{"compound": "hexagonal LaMgSnH", "space_group": "P-6m2, No. 187", "method": "DFT (PBE)", "net spin moment [Bohr magnetons per atom]": 0.00}